HSE gives InAgLi<sub>2</sub> (space group No. 216) (relaxed using the r2SCAN functional) a ρ₀λ product (constant mean free path approximation) of 9.73 ×10⁻¹⁶ Ω m².
GGA-PBEsol predicts that PdCa<sub>3</sub> (space group No. 62) (r2SCAN cell and atomic positions, with b > a > c) has an a-axis ρ₀λ figure of merit in the constant-mean-free-path approximation of 28.8 ×10⁻¹⁶ Ω m², a ρ₀λ product along b (constant mean free path approximation) of 38.0 ×10⁻¹⁶ Ω m², a (ρ₀λ)_c, constant mean free path of 24.8 ×10⁻¹⁶ Ω m² and a ρ×λ figure of merit (constant mean free path, from the isotropic average of the conductivity tensor) of 29.6 ×10⁻¹⁶ Ω m².